clean Ta(110), surface Ta atom (bonded to 2 H and 10 Ta, and to Si of the adsorbate; 0.1 Å above the adsorbate-free surface's top heavy atom; one of 2 alike) beside reacted trisilylamine (split into H3NSi3 (on Ta) and 6 × H (on Ta)), coverage 0.81 per nm² by PBEsol ΔSCF on r²SCAN+rVV10 geometries (remark: its lab check passed, but had no case like this; other products may be lower) => EB(Ta 4f7/2) (EF = 0, calibrated to one experimental line) 21.90 eV, Ta 4f7/2 binding energy shift relative to the substrate peak 0.33 eV
uncovered, distorted (100) face of TaN in its cubic phase, surface Ta atom (bonded to 5 N, and to O of the adsorbate; 0.4 Å below the adsorbate-free surface's top heavy atom; one of 2 alike) beside intact adsorbed O3, coverage 0.65 per nm² by RPBE ΔSCF on r²SCAN+rVV10 geometries (remark: its lab check passed, but had no case like this; the thin slab distorts; the surface is metastable, as it has a lower form; the slab is probably too thin, so it may be 0.4 eV off; its calibration, in a metal, may not carry over; at best metastable, as a reacted form is lower) => EB(Ta 4f7/2) (EF = 0, calibrated to one experimental line) 23.82 eV